[r2SCAN+rVV10//rev-vdW-DF2] Mo(110) with adsorbed Al(CH₃)F (remark: the same calculation in rev-vdW-DF2 missed its lab check; some starts fell apart, so it may be short-lived): E_f (vs. Al(s), CH₄(g), HF(g), H₂(g)) = -2.21 eV
[r²SCAN] m-hafnia, (Zr(Hf)–Hᵢ) defect complex, charge +1, C1 symmetry, local vibrational mode: the 2nd highest of 2, a bend or wag of H across its bond to O: ¹⁶O → ¹⁸O isotope shift of the harmonic frequency for an O atom 0.98 Å from the defect H atom = -3.3 cm^-1
[HSE06] rutile GeO2 (P42/mnm), Ti on Ge's site, net spin 0 μB at charge 0 and 1 μB at charge -1 (remark: such values missed their lab check): FWHM at 0 K of the luminescence from hole capture by a centre of charge -1 = 0.61 eV
[transition-state theory on rev-vdW-DF2//r2SCAN+rVV10] clean Cu(111), reaction iPrOH → C3H7O* + H* (by C-H scission; iPrOH = isopropanol), surface cell area 0.88 nm², p = 10 Pa (remark: this method missed its lab check on sticking probabilities; a structure isn't fully relaxed; assumes that the H is carried off; with estimated vibrations): log₁₀ of the net reaction rate per surface site (s⁻¹) at 150 °C, side reactions ignored = -7.8, log₁₀ of the net reaction rate per surface site (s⁻¹) at 250 °C, side reactions ignored = -6.1, log₁₀ of the net reaction rate per surface site (s⁻¹) at 350 °C, side reactions ignored = -5.0, log₁₀ of the net reaction rate per surface site (s⁻¹) at 450 °C, side reactions ignored = -4.2
[r²SCAN] amorphous In-Zn oxide (In:Zn = 1:2), O atom (bonded to 4 Zn; 3.39 Å from the defect) at an O vacancy holding two H (charge +2; as one H on metal and a hydroxyl; the missing O was bonded to 2 In and 2 Zn; nearest metals Zn at 2.0 Å, In at 2.1 Å, In at 2.6 Å, Zn at 3.0 Å and Zn at 3.0 Å) (remark: not checked against measurements; a learned potential made the glass; without the cell's charged background, about 0.2 eV higher per unit of positive charge; with the core hole its sign may differ): initial-state O 1s core-level shift (CLS) from the mean O binding energy in the defect-free film = 0.38 eV, initial-state O 1s core-level binding energy shift relative to the same atom in the defect-free structure = 0.20 eV
[r2SCAN ΔSCF on r2SCAN+rVV10 geometries] pristine α-Al₂O₃(0001), O atom (bonded to H and C; donating an H bond to O) of intact adsorbed hexafluoroacetylacetone (enol), coverage = 0.73/nm2 (remark: its lab check passed, but had no case like this; at best metastable, as a reacted form is lower; a bond of the surface opens): O 1s BE (vs. E_vac of the adsorbate-free surface, one-point calibration to experiment) = 538.73 eV, binding energy offset of the oxygen 1s photoemission peak from the substrate's own peak = 3.39 eV, initial-state component of the O 1s binding energy shift with respect to the substrate line = 2.54 eV, final-state relaxation term in BE(O 1s) − BE(substrate O 1s) = 0.85 eV
[rev-vdW-DF2//r2SCAN+rVV10] Cl-adsorbed Ge(100) (θ = 3.1 Cl/nm², clean starting surface: p(2×2), buckled dimers), reaction 1/2 Cl2(g) → Cl(surface), 1.28 nm² surface cell (remark: r2SCAN+rVV10 missed its lab check on metals): average reaction energy from zero to this coverage = -2.00 eV, ΔE_r averaged over the coverage interval starting at 1.6 nm⁻² and ending at this coverage = -1.97 eV
[PBEsol] interstitial O at the metastable form of the coincidence interface of Al3Sc(111) with N-terminated wurtzite AlN(000-1), one solute atom per 1.16 nm², matched at 4:13 surface cells, rotated by 13.9°, AlN strained by 3.2% and 3.2% (remark: not checked against measurements; an idealized interface, with no sites tried inside the AlN; the clean interface may be only metastable): minimum segregation energy over all sites, referenced to an interstitial site in bulk Al₃Sc (negative = attractive) = -2.00 eV